Simulation summary

| formula | case | functional | remark | result |
|---|---|---|---|---|
| pristine TiN (100) facet | C atom (bonded to 3 H and N; one of 4 alike) of intact adsorbed Hf(NEtMe)4, areal coverage of 0.56 per square nanometer | r²SCAN ΔSCF on r²SCAN+rVV10 geometries | its lab check passed, but had no case like this; the hole is probably overscreened in this small cell | core-level C 1s binding energy (from the Fermi level, calibrated to one measured line) 286.56 eV |
| beta-Si3N4 (10-10) (clean surface) | C atom (bonded to 3 H and N; one of 2 alike) of intact adsorbed HNMe2, areal coverage of 0.76 per square nanometer | HSE06 ΔSCF on r²SCAN+rVV10 geometries | its lab check passed, but had no case like this; a bond of the surface opens | core-level C 1s binding energy (from the vacuum level of the adsorbate-free surface, calibrated to one measured line) 292.79 eV |
| hydroxyl-covered (0001) face of alpha-Al2O3 bearing 15.3 bridged OH groups per square nanometre | C atom (in C5H5Co; bonded to H, 2 C and Co; one of 5 alike) of the adsorbed product of the step O-H* + CoCp2 → O-Co(C5H5)* + CpH, areal coverage of 0.73 per square nanometer | HSE06 ΔSCF on r²SCAN+rVV10 geometries | its lab check passed, but had no case like this; the program warned about the relaxation's electronic state; the product may have lower forms | core-level C 1s binding energy (from the vacuum level of the adsorbate-free surface, calibrated to one measured line) 288.49 eV |
| fluorinated wurtzite ZnO(10-10), with 11.9 F per nm² | C atom (bonded to H, N and C; one of 2 alike) of intact adsorbed pyridine, coverage 0.75 per nm² | PBEsol ΔSCF on r²SCAN+rVV10 geometries | its lab check passed, but had no case like this; the surface is metastable, as it has a lower form; a bond of the surface opens | core-level C 1s binding energy (from the vacuum level of the adsorbate-free surface, calibrated to one measured line) 292.37 eV |
| α-cristobalite SiO2(101) with 4.9 single silanols per nm² | C atom (bonded to H, O and 2 C) of intact adsorbed InMe2(OiPr), coverage 0.61 per nm² | PBEsol ΔSCF on r²SCAN+rVV10 geometries | its lab check passed, but had no case like this; at best metastable, as a reacted form is lower | core-level C 1s binding energy (from the vacuum level of the adsorbate-free surface, calibrated to one measured line) 291.83 eV |
| fluorinated monoclinic HfO2(001) surface with 7.6 bridging F atoms per nm² | C atom (bonded to 3 F and C; C-F 1.33 to 1.37 Å, C-C 1.52 Å) of intact adsorbed hexafluoroacetylacetone (enol), areal coverage of 0.95 per square nanometer | r²SCAN ΔSCF on r²SCAN+rVV10 geometries | its lab check passed, but had no case like this; one of several forms of this termination; the surface is metastable, as it has a lower form; at best metastable, as a reacted form is lower | core-level C 1s binding energy (from the vacuum level of the adsorbate-free surface, calibrated to one measured line) 297.64 eV |
| bare cubic TaN(100), distorted | C atom (bonded to N and 2 C; one of 2 alike) of intact adsorbed benzotriazole, coverage 0.65 per nm² | PBEsol ΔSCF on r²SCAN+rVV10 geometries | its lab check passed, but had no case like this; the thin slab distorts; the surface is metastable, as it has a lower form; the slab is probably too thin, so it may be 0.4 eV off | core-level C 1s binding energy (from the Fermi level, calibrated to one measured line) 285.82 eV |
| Si(100)-(2×1), with one NH2 and one H on each dimer, and every NH2 on the same side of the row | C atom (in C4F6; bonded to 2 F and C, and to N of the surface; one of 2 alike) of reacted hexafluorobutadiene (turned into C4H4F6N2 (with H4N2 from the slab, on Si)), coverage 0.85 per nm² | PBEsol ΔSCF on r²SCAN+rVV10 geometries | its lab check passed, but had no case like this; other products may be lower | core-level C 1s binding energy (from the vacuum level of the adsorbate-free surface, calibrated to one measured line) 294.36 eV |
| clean Ge(100)-p(2×2) surface with asymmetric dimers | C atom (bonded to 3 C and Ru) of intact adsorbed Ru(EtCp)2, areal coverage of 0.78 per square nanometer | HSE06 ΔSCF on r²SCAN+rVV10 geometries | its lab check passed, but had no case like this; partly dissociated, with a bond stretched by over 18%; less sure, as electrons probably drifted into a level that the hole pulls down | core-level C 1s binding energy (from the vacuum level of the adsorbate-free surface, calibrated to one measured line) 290.11 eV |
| bare AlN(10-10) | C atom (in C9H24HfN3; bonded to 3 H and N; C-N 1.47 Å) of reacted Hf(NEtMe)4 (split into C9H24HfN3 (on Al and N) and C3H8N (on Al)), coverage 0.59 per nm² | HSE06 ΔSCF on r²SCAN+rVV10 geometries | its lab check passed, but had no case like this; other products may be lower | core-level C 1s binding energy (from the vacuum level of the adsorbate-free surface, calibrated to one measured line) 290.22 eV |